Formula; Symmetry; Case; Functional; Remark; Result
scandium trialuminide; Pm-3m; S bound to the Al vacancy; r²SCAN+rVV10 on rescaled r²SCAN geometries; not checked against measurements; "log10 of the vacancies per host atom needed to trap half of the S (100 °C) -41.4; log10 of the vacancies per host atom needed to trap half of the S (400 °C) -23.1; log10 of the vacancies per host atom needed to trap half of the S (800 °C) -14.6"
Hf-substituted perovskite SrTiO3 (1 Hf on Ti sites per 4 formula units); -; (111) film at 0% biaxial strain, space group P1, pseudocubic axes a ≤ b ≤ c, single domain at 0 K and fixed strain; r²SCAN+rVV10 with PBEsol's Born charges and ε∞; "this method missed its lab check; for one orientation of the dopants; seems to include a switch that may be irreversible; the cell is polar, so this may be a frozen ferroelectric's response; r2SCAN+rVV10 missed a lab check of how strain shifts anatase's soft mode; omits the quantum motion that keeps real SrTiO3 non-polar"; "polarization induced by 1 MV/cm (normal to the film, in the softer sense) 20.32 μC/cm²; energy density stored at 1 MV/cm (normal to the film, in the softer sense) 4.46 J/cm³"
bare (0001) surface of α-Al2O3; -; Al atom (bonded to 3 Cl, and to 3 O of the surface) of intact adsorbed AlCl3, surface coverage 0.73 nm⁻²; HSE06 ΔSCF on r²SCAN+rVV10 geometries; "its lab check passed, but had no case like this; its calibration, in a metal, may not carry over"; core-level Al 2p3/2 binding energy (from the vacuum level of the adsorbate-free surface, calibrated to one measured line) 80.63 eV
carbon; Fd-3m; P interstitial defect; r2SCAN; "the guest may have taken a host atom's site; this charge state isn't settled"; distance from the P atom to its nearest neighbour, C (charge +2) 1.67 Å